DFT results

N vacancy with added H near the interface of Si3N4 on the polar faces of GaN, a-Si3N4/GaN(0001) Ga-face, interface 1, 1.5 Å into the a-Si3N4
functional: HISS
remark: one site in one model; a metastable level in HSE06; the passivant doesn't stay bonded at the defect; the defect moves or rebonds away from this site; the same calculation in HSE06 missed its lab check
Et − Ev (+2/+1), GaN: 2.71 eV
Et − Ev (+1/0), GaN: 1.43 eV